Computed values

At the RPBE level, Mg segregated at the Σ3 (112)[1-10] symmetric tilt grain boundary in fcc Rh (Γ = 1/0.71 atoms/nm²) (remark: the same calculation in r2SCAN missed its lab check) shows an E<sub>seg</sub>,min (from a bulk Rh substitutional site, negative if bound) of -0.20 eV.